Calculated properties

With HSE06 ΔSCF on r²SCAN geometries, we obtain for a Zn atom (with a share of the trapped electrons; neighbours O at 1.87, 2.04 and 2.07 Å; nearest metal Zn at 2.41 Å; 1.91 Å from the defect) at an O vacancy with one H 2.9 Å away (charge -1; as H on metal; the missing O was bonded to 1 In and 3 Zn; the metals nearest to the vacant site are Zn at 1.5 Å, Zn at 1.6 Å, Zn at 1.9 Å, In at 2.7 Å and In at 2.9 Å) in In-Zn-O in the amorphous phase (In:Zn at. ratio 1:2) (remark: not checked against measurements; a learned potential made the glass; metals trap two of the electrons, and in HSE06 such forms are almost never as stable as charge +1; without the cell's charged background, about 0.2 eV higher per unit of positive charge) a Zn 2p core-level shift (CLS) from the mean Zn binding energy in the pristine film of 0.15 eV.

With HSE06 ΔSCF on r²SCAN geometries, we obtain for a Zn atom (neighbours O at 1.88, 1.90, 1.92 and 2.21 Å; nearest metal Zn at 2.94 Å; 2.33 Å from the defect) at interstitial H (charge +1; as a hydroxyl; nearest metals Zn at 2.3 Å, Ga at 2.5 Å, Ga at 2.6 Å, Zn at 2.7 Å and Ga at 3.1 Å) in amorphous indium gallium zinc oxide with an atomic ratio of In:Ga:Zn = 1:3:6 (remark: not checked against measurements; a learned potential made the glass; without the cell's charged background, about 0.2 eV higher per unit of positive charge) a Zn 2p core-level shift (CLS) from the mean Zn binding energy in the pristine film of 0.18 eV.